Simulation summary

AMSET (on r2SCAN's bands) predicts that Hg2TeO5 in Pna21 has a mobility of electrons in the photodiode of 26.5 cm²/(V s) and a mobility of holes in the photodiode of 0.5 cm²/(V s). perturbation theory (r2SCAN) gives chalcopyrite silver gallium telluride an electronic permittivity, as AMSET was given it of 10.0. r2SCAN meta-GGA gives BeSiSb₂ in #122 a bulk modulus of 62 GPa. strained cells' stresses (r2SCAN+rVV10) gives PbSnO3 in R-3 a longitudinal modulus, as AMSET was given it of 56 GPa. r2SCAN meta-GGA predicts that CoBe₂ in #63 has a shear modulus of 128 GPa and a Young's modulus of 313 GPa. Boltzmann equation in r2SCAN gives Li₂Mn₃O₇ in #2 a share of the lattice thermal conductivity that is tunnelling between modes at 300 K by the Boltzmann equation in r2SCAN of 3.26 % and a mean width of the phonons, as a share of their frequency, at 300 K by the Boltzmann equation in r2SCAN of 1.23 %. Boltzmann equation in the hybrid HSE06 gives CsNiCrF6 in Imma a share of the lattice thermal conductivity that is tunnelling between modes in HSE06 at 300 K of 26.26 % and a mean width of the phonons, as a share of their frequency, in HSE06 at 300 K of 4.1 %. r2SCAN meta-GGA predicts that Zr₄GaP in #124 has a density of 6.66 g/cm³, an energy above competing phases of 26 meV/atom, a cohesive energy of 5.70 eV/atom and a states at Fermi level of 0.54 per eV per atom. derived from AMSET without the carriers' screening of phonons (r2SCAN's bands fitted to HSE06's, with spin-orbit coupling), and from the phonons' Boltzmann equation (r2SCAN+rVV10) predicts that SnP₂Se₆ in #146 has a peak figure of merit with holes at 900 K for the lattice scaled from 300 K of 0.677. r2SCAN meta-GGA predicts that quadruple perovskite TmCu₃Fe₄O₁₂ (remark: 4f moments left out) has a net moment of 0.70 μB/atom. r2SCAN0 predicts that Ba₂Sn₃O₈ in #11 has a net moment of 0.00 μB/atom. r2SCAN+rVV10 with independent particles and HSE06's gap predicts that CsAs2Te4 in P-1 has a spread of the onset of absorption between polarisations of 0.29 eV, an electronic permittivity by independent particles of 12.00, a limiting solar efficiency of a film 500 nm thick of 29.9 % and an absorption coefficient at 589 nm of 44.63 per μm.